Crystal  Space group  System  Method  Remark  Result
Co (cobalt)  P6_3/mmc, no. 194  [1-210] step (for a miscut toward (10-10)) on the (10-11) surface, (30-32) vicinal slab, no reconstruction, step height 1 layer, terrace width 12.5 Å, short first interlayer spacing on the terrace, second-lowest-energy step-edge termination (PBEsol), minimum coordination number 6 at Co, mean for Co sites of coordination number 8 within 2.92 Å  GGA-PBEsol  -  displacement Δz from the ideal bulk site along the outward normal of the vicinal surface -0.04 angstrom; mean bond-length relaxation (d − d_bulk)/d_bulk -0.7 %; occupied d-band center relative to the Fermi level -2.00 eV; magnetic moment on the atom 1.77 Bohr magnetons
CoSi2 (cobalt disilicide)  -  open step edge parallel to [11-2] between (111) terraces, fluorite structure, unreconstructed, Si-Co-Si trilayer-terminated terraces, single-layer step, vicinal (597) surface, terrace width 13.2 Å, most stable edge termination in PBEsol at mid-range chemical potentials, lowest-coordinated atom 5-fold Si, 1 excess Si per period relative to bulk and terraces, for the 5-fold coordinated Si atom (cutoff 2.76 Å)  GGA-PBEsol  -  displacement Δz from the ideal bulk site along the outward normal of the vicinal surface -0.21 angstrom; mean bond-length relaxation (d − d_bulk)/d_bulk -3.4 %
Ir (iridium)  Fm-3m, no. 225  [1-12]-oriented step edge on the (110) face, unreconstructed monolayer-high step modeled by a (13 11 -1) vicinal slab with 13.3 Å terraces, at the Ir site having 8 neighbors within a radius of 3.25 Å  GGA-PBEsol  -  displacement Δz from the ideal bulk site along the outward normal of the vicinal surface -0.09 angstrom; mean bond-length relaxation (d − d_bulk)/d_bulk -1.7 %; occupied d-band center relative to the Fermi level -3.12 eV
TiAl3  I4/mmm  (101) surface, D022 structure, 17.4 Å slab, relaxed in the 1×1 cell, cut between atomic planes 0.87 Å apart, with Al outermost on both sides, on one of the slab's two faces, for the outermost Al atom  r²SCAN  r2SCAN probably overstates the clean faces' magnetism  outward displacement relative to the bulk-terminated position, lower of 2 distinct values -0.15 angstrom; Δz relative to the bulk site, outward positive, highest of 2 distinct values -0.07 angstrom; lateral displacement from the bulk site, lower of 2 distinct values 0.06 angstrom; lateral displacement from the bulk site, the higher of its 2 distinct values 0.40 angstrom; q_Bader (lower of 2 distinct values) -0.42 e; net Bader charge, the higher of its 2 different values -0.38 e
TiSi (titanium monosilicide)  Pnma, no. 62  (010) surface, FeB-type structure, axes b < c < a, 18.2 Å slab, relaxed in the 1×1 cell, cut between atomic planes 1.82 Å apart, with Ti and Si outermost on both sides, for the Ti atom 1.86 Å below the outermost atom  r²SCAN  -  atomic displacement along the outward surface normal from the bulk-truncated position 0.05 angstrom; lateral atomic relaxation from the bulk-truncated position 0.03 angstrom; Bader charge 1.22 e; shortest Ti-Si interatomic distance 2.558 angstrom
CdSe  P63mc  (10-10) surface, wurtzite structure, 18.8 Å slab, relaxed in the 1×1 cell, cut between atomic planes 2.50 Å apart, with Cd and Se outermost on both sides, for the outermost Se atom  r²SCAN  -  atomic displacement along the outward surface normal from the bulk-truncated position 0.21 angstrom; lateral atomic relaxation from the bulk-truncated position 0.18 angstrom; Bader charge -0.72 e; shortest Se-Cd interatomic distance 2.529 angstrom
BeTe  F-43m  (111) surface, 19.6 Å slab, relaxed in the 1×1 cell, cut between atomic planes 2.45 Å apart, with Be outermost on one side and Te on the other, on the side cut with Be outermost, for the outermost Be atom  r²SCAN  may depend on the slab's thickness  atomic displacement along the outward surface normal from the bulk-truncated position -0.31 angstrom; lateral atomic relaxation from the bulk-truncated position 0.00 angstrom; Bader charge 1.39 e; shortest Be-Te interatomic distance 2.346 angstrom; magnetic moment on the atom 0.13 Bohr magnetons
Ag3Sn  Pmmn, no. 59  (001) surface, orthorhombic D0a with b < c < a, relaxed 1×1 slab 15.6 Å thick, cut between layers 1.75 Å apart, symmetric mixed Ag/Sn termination, Ag atom lying 0.22 Å beneath the outermost atom  r²SCAN  -  atomic displacement along the outward surface normal from the bulk-truncated position -0.12 angstrom; lateral atomic relaxation from the bulk-truncated position 0.00 angstrom; Bader charge -0.01 e; nearest-neighbor Ag-Ag distance 2.852 angstrom
KTaO3 (KTO)  Pm-3m, no. 221  (100) surface, cubic perovskite structure, 16.0 Å slab, relaxed in the 1×1 cell, cut between atomic planes 2.00 Å apart, with K and O outermost on one side and Ta and O on the other, on the side cut with K and O outermost, for the Ta atom 2.00 Å below the outermost atom  r²SCAN  may depend on the slab's thickness  atomic displacement along the outward surface normal from the bulk-truncated position 0.15 angstrom; lateral atomic relaxation from the bulk-truncated position 0.00 angstrom; Bader charge 2.92 e; shortest Ta-O interatomic distance 1.831 angstrom
Rh (rhodium metal)  Fm-3m, no. 225  kink in the A-type step on the (111) surface, mean value for rhodium atoms each coordinated by 7 atoms within 3.20 Å, (15 13 23) vicinal face without reconstruction, 12.0 Å kink spacing, 8.7 Å terrace width  GGA-PBEsol  -  displacement Δz from the ideal bulk site along the outward normal of the vicinal surface -0.13 angstrom; mean bond-length relaxation (d − d_bulk)/d_bulk -2.0 %; occupied d-band center relative to the Fermi level -2.33 eV
AlN (aluminum nitride)  F-43m, no. 216  (110) surface, slab thickness 18.5 Å, 1×1 surface unit cell, geometry optimized, interplanar distance at the cut 1.54 Å, mixed Al/N termination on both faces, Al at depth 1.48 Å from the uppermost atom  r²SCAN  -  atomic displacement along the outward surface normal from the bulk-truncated position 0.05 angstrom; lateral atomic relaxation from the bulk-truncated position 0.01 angstrom; Bader charge 2.40 e; shortest Al-N interatomic distance 1.863 angstrom
Pt  Fm-3m  kink in the B step (close-packed, with a triangular microfacet) on the (111) surface, unreconstructed, from the vicinal (9 11 5) surface with kinks 6.9 Å apart and terraces 8.0 Å wide, for the Pt atom with 7 neighbours within 3.32 Å  GGA-PBEsol  -  displacement Δz from the ideal bulk site along the outward normal of the vicinal surface -0.18 angstrom; mean bond-length relaxation (d − d_bulk)/d_bulk -2.7 %; occupied d-band center relative to the Fermi level -2.67 eV
TiSi2 (titanium disilicide)  P6_222, no. 180  (01-12) surface, C40 structure, 15.3 Å slab, relaxed in the 1×1 cell, cut between atomic planes 0.44 Å apart, with 1 Si per cell outermost on one side and 2 Si per cell on the other, on the side cut with 2 Si per cell outermost, for the Si atom 0.24 Å below the outermost atom  r²SCAN  r2SCAN probably overstates the clean faces' magnetism  atomic displacement along the outward surface normal from the bulk-truncated position 0.13 angstrom; lateral atomic relaxation from the bulk-truncated position 0.40 angstrom; Bader charge -0.46 e; nearest-neighbor Si-Si distance 2.463 angstrom
Al2O3 (aluminum oxide)  R-3c, no. 167  (10-14) surface, corundum-type structure, 17.8 Å slab, relaxed in the 1×1 cell, a cut that shares one atomic plane's atoms between the two sides, with O outermost on both sides, for the O atom 0.73 Å below the outermost atom  r²SCAN  -  atomic displacement along the outward surface normal from the bulk-truncated position 0.05 angstrom; lateral atomic relaxation from the bulk-truncated position 0.21 angstrom; Bader charge -1.65 e; shortest O-Al interatomic distance 1.812 angstrom
Ti  P63/mmc  close-packed steps (A and B in turn) on the (0001) surface, unreconstructed, one layer high, from the vicinal (0 1 -1 11) surface with terraces 13.8 Å wide, mean of two alternating steps, mean over the Ti atoms with 9 neighbours within 3.41 Å  GGA-PBEsol  -  displacement Δz from the ideal bulk site along the outward normal of the vicinal surface -0.06 angstrom; mean bond-length relaxation (d − d_bulk)/d_bulk -0.6 %; occupied d-band center relative to the Fermi level -1.10 eV
CuAu  P4/mmm, no. 123  (110) surface, L1₀, relaxed 1×1 slab of 17.1 Å, cleavage across a 1.42 Å interlayer gap, Cu and Au surfaces, Cu-terminated surface: top-layer Cu site  r²SCAN  -  atomic displacement along the outward surface normal from the bulk-truncated position -0.22 angstrom; lateral atomic relaxation from the bulk-truncated position 0.00 angstrom; Bader charge 0.26 e; shortest Cu-Au interatomic distance 2.564 angstrom
W (tungsten)  Im-3m, no. 229  kink in a ledge lying along [1-11] on the (110) surface plane, non-reconstructed (11 7 -2) vicinal model, 7.3 Å between kinks, 8.7 Å terraces, W site with CN = 7 for r_cut = 3.28 Å  GGA-PBEsol  -  displacement Δz from the ideal bulk site along the outward normal of the vicinal surface -0.22 angstrom; mean bond-length relaxation (d − d_bulk)/d_bulk -3.7 %; occupied d-band center relative to the Fermi level -2.17 eV
RuAl  Pm-3m  kink in the step along [1-11] on the (110) surface, unreconstructed, from the vicinal (6 5 -2) surface with kinks 8.6 Å apart and terraces 8.0 Å wide, the sort of kink that has 0.5 more Al atoms than the crystal and its terraces would have, for the Al atom with 7 neighbours within 3.09 Å  GGA-PBEsol  -  displacement Δz from the ideal bulk site along the outward normal of the vicinal surface -0.18 angstrom; mean bond-length relaxation (d − d_bulk)/d_bulk -2.7 %
TiC  Fm-3m  (210) surface, 15.5 Å slab, relaxed in the 1×1 cell, cut between atomic planes 0.97 Å apart, with Ti and C outermost on both sides, for the C atom 1.79 Å below the outermost atom  r²SCAN  may depend on the slab's thickness  atomic displacement along the outward surface normal from the bulk-truncated position 0.10 angstrom; lateral atomic relaxation from the bulk-truncated position 0.01 angstrom; Bader charge -1.82 e; shortest C-Ti interatomic distance 2.05 angstrom
NiSi2  -  open step along [11-2] on the (111) surface, fluorite structure, unreconstructed, terrace ending in a whole Si-Ni-Si layer, one layer high, from the vicinal (597) surface with terraces 13.3 Å wide, third lowest-energy edge termination in PBEsol at midway chemical potentials, whose least coordinated atom is Ni with 4 neighbours, with 1 fewer Si atom per period than the crystal and its terraces would have, for the Ni atom with 6 neighbours within 2.80 Å  GGA-PBEsol  -  displacement Δz from the ideal bulk site along the outward normal of the vicinal surface -0.13 angstrom; mean bond-length relaxation (d − d_bulk)/d_bulk -1.9 %; occupied d-band center relative to the Fermi level -2.92 eV
VC (vanadium carbide)  Fm-3m, no. 225  (110) surface, slab thickness 16.1 Å, 1×1 surface unit cell, geometry optimized, interplanar distance at the cut 1.47 Å, mixed V/C termination on both faces, V at depth 0.23 Å from the uppermost atom  r²SCAN  r2SCAN probably overstates the clean faces' magnetism; the slab has begun to turn into another phase  atomic displacement along the outward surface normal from the bulk-truncated position -0.18 angstrom; lateral atomic relaxation from the bulk-truncated position 0.00 angstrom; Bader charge 1.43 e; shortest V-C interatomic distance 1.926 angstrom
ZrS2 (zirconium disulfide)  P-3m1, no. 164  (0001) surface, 1T, 17.6 Å slab relaxed in the 1×1 in-plane cell, split between atomic planes 2.97 Å apart, S on both outer faces, top-layer S atom  r²SCAN+rVV10  -  atomic displacement along the outward surface normal from the bulk-truncated position 0.00 angstrom; lateral atomic relaxation from the bulk-truncated position 0.00 angstrom; Bader charge -1.09 e; shortest S-Zr interatomic distance 2.566 angstrom
Ti2AlN  P6_3/mmc, no. 194  (10-10) surface, MAX-phase structure, 15.5 Å slab, relaxed in the 1×1 cell, a corrugated cut whose sides interlock by 0.86 Å, with Al outermost on both sides, for the outermost Al atom  r²SCAN  -  atomic displacement along the outward surface normal from the bulk-truncated position -0.22 angstrom; lateral atomic relaxation from the bulk-truncated position 0.00 angstrom; Bader charge -0.71 e; shortest Al-Ti interatomic distance 2.808 angstrom
Ni (nickel)  Fm-3m, no. 225  kink in the A-type step on the (111) surface, non-reconstructed (9 7 13) vicinal model, 6.1 Å between kinks, 8.2 Å terraces, Ni site with CN = 11 for r_cut = 2.94 Å  GGA-PBEsol  -  displacement Δz from the ideal bulk site along the outward normal of the vicinal surface 0.03 angstrom; mean bond-length relaxation (d − d_bulk)/d_bulk -0.2 %; occupied d-band center relative to the Fermi level -2.02 eV; magnetic moment on the atom 0.64 Bohr magnetons
TiN (titanium nitride)  Fm-3m, no. 225  [11-2]-oriented open step on the titanium-terminated (111) face, unreconstructed, step height one layer, (7 11 9) vicinal with 13.4 Å terraces, most stable edge termination (PBEsol, chemical potentials midway between pure-element limits), minimum-coordination atom Ti with 3 neighbours, 1 extra N atom per period beyond the crystal and its terraces, the Ti atom with 4 neighbours inside 2.53 Å  GGA-PBEsol  -  displacement Δz from the ideal bulk site along the outward normal of the vicinal surface -0.05 angstrom; mean bond-length relaxation (d − d_bulk)/d_bulk -2.4 %; occupied d-band center relative to the Fermi level -2.94 eV
NiGa  Pm-3m, no. 221  (111) surface, relaxed 1×1 slab with Ga and Ni terminations, thickness 16.6 Å, interlayer spacing at the cut 0.83 Å, Ga-terminated face, Ga at a depth of 1.51 Å from the outermost atom  r²SCAN  -  atomic displacement along the outward surface normal from the bulk-truncated position 0.16 angstrom; lateral atomic relaxation from the bulk-truncated position 0.00 angstrom; Bader charge 0.32 e; shortest Ga-Ni interatomic distance 2.435 angstrom
Cu3Au  Pm-3m, no. 221  (100) surface, L12 structure, 18.7 Å slab, relaxed in the 1×1 cell, cut between atomic planes 1.87 Å apart, with Cu outermost on one side and Cu and Au on the other, on the side cut with Cu outermost, for the Au atom 1.80 Å below the outermost atom  r²SCAN  -  atomic displacement along the outward surface normal from the bulk-truncated position 0.01 angstrom; lateral atomic relaxation from the bulk-truncated position 0.00 angstrom; Bader charge -0.55 e; shortest Au-Cu interatomic distance 2.594 angstrom
Cu (copper)  Fm-3m, no. 225  kink in a ledge lying along [1-10] on the (110) surface plane, non-reconstructed (10 11 -2) vicinal model, 10.1 Å between kinks, 9.4 Å terraces, Cu site with CN = 6 for r_cut = 3.03 Å  GGA-PBEsol  -  displacement Δz from the ideal bulk site along the outward normal of the vicinal surface -0.16 angstrom; mean bond-length relaxation (d − d_bulk)/d_bulk -2.9 %; occupied d-band center relative to the Fermi level -2.33 eV